compound	space group	theory	E_form [eV atom⁻¹]
Ca4Sc2Pb2CO	P4/mmm	r²SCAN	-1.2